Simulation summary

MoOCl4 adsorbed on Si-terminated tetragonal MoSi2(112) precovered with 7.3 H per nm², 1.24 nm² cell by rev-vdW-DF2 (remark: the layer rearranges into a higher form than its reference, and a lower one may exist) → shortest bond from adsorbate Mo to surface Si 2.54 Å, shortest bond from adsorbate Mo to surface Mo 3.40 Å, shortest bond from adsorbate Cl to surface Si 2.17 Å, shortest bond from adsorbate O to surface Si 1.76 Å, longest Mo-Cl bond length within the adsorbate 2.75 Å, Mo-O bond length within the adsorbate 1.82 Å